Computed values

Tl2MgHfO6 (R3, no. 146) was studied in HSE06, where its calculated band gap equals 2.35 eV.